When Ir4CdB3 (Pmmm) is calculated with DFT (r2SCAN), the density is 15.65 g/cm³, the energy above competing phases is -4 meV/atom, the cohesive energy is 6.28 eV/atom and the states at Fermi level is 0.27 per eV per atom.
We ran HSE06 with spin-orbit coupling on AuCl (I41/amd) and found that its calculated band gap is 1.81 eV.